DFT results

r2SCAN meta-GGA run on GdDyCu₂O₄ (#164) finished: net moment without the 4f moments of Dy = 0.00 μB per formula unit
r2SCAN meta-GGA run on EuDyCuS₃ (#62) finished: net moment without the 4f moments of Dy = 0.00 μB per formula unit